Calculations on the Mg0.625Zn0.375S–Ge heterointerface on a (110) Ge substrate with HSE06 + SOC yield a valence band lineup (Mg0.625Zn0.375S measured from Ge) of -2.725 eV, a calculated band gap Eg of Mg0.625Zn0.375S of 3.757 eV and a calculated band gap Eg of Ge of 0.716 eV. Calculations on crystalline Zr3MoC4 on amorphous Al2O3 with 2 O/nm² between them with r2SCAN with HSE06 band edges (remark: a learned potential made the glass; doubtful) yield a p-type barrier height of 4.503 eV. Calculations on CaSn3 on diamond(110) with DFT (r2SCAN) yield a specific interface energy γi of 4.19 J/m^2. Calculations on Ba2ZrO4(001) [I4/mmm] with a MoN(10-10) [P63mc] overlayer with r2SCAN+rVV10 (remark: this method failed a lab check: work of separation) yield an ideal work of separation (W_sep) of 1.05 J/m^2. With r2SCAN with HSE06 band edges, we obtain for AlN(0001) with an YRh overlayer (remark: this method failed its lab check) an n-type barrier height of 3.10 eV and a p-type barrier height of 2.50 eV. With r2SCAN+rVV10, we obtain for AlInN2(100) [Pmc21] [wurtzite (11-20)] with a NbFeSb(110) [F-43m] overlayer an ideal work of separation (W_sep) of 2.25 J/m^2, a shortest nearest-neighbor distance across the interface of 2.06 angstrom and an interface dipole of -0.05 eV. Calculations on the Ta2C(10-10) [P-3m1]/HoN(100) [Fm-3m] contact with r2SCAN+rVV10 with HSE06 band edges (remark: this method failed a lab check: a barrier's change between two metals on one substrate; 4f levels left out) yield an n-type barrier height of -0.26 eV and a p-type barrier height of 1.09 eV. With r2SCAN with HSE06 band edges, we obtain for BP(110) with a Lu overlayer (remark: this method failed a lab check: a barrier's change between two contacts on one III–V crystal; this method failed a lab check: a barrier's change between two nitrides or other such compounds on Si or Ge) an n-type barrier height of 1.25 eV and a p-type barrier height of 0.70 eV. Calculations on the W(110) [Pm-3n]/InP(110) [F-43m] contact with r2SCAN+rVV10 with HSE06 band edges (remark: this method failed a lab check: a barrier's change between two metals on one substrate) yield an n-type barrier height of 0.64 eV and a p-type barrier height of 0.74 eV. Calculations on Ca(111)/KCl(001) (rock salt type) with r2SCAN+rVV10 with HSE06 band edges yield an n-type barrier height of 1.14 eV. With dielectric-dependent PBE0, we obtain for the GaN–Er0.6Nb0.4O1.9 interface (remark: a learned potential made the glass; 4f levels left out) a calculated insulator band gap of 5.370 eV. With r2SCAN+rVV10, we obtain for YOF(0001) [R-3m] with a Ti2O(0001) [P-3m1] overlayer a shortest nearest-neighbor distance across the interface of 2.10 angstrom and an interface dipole of 2.33 eV.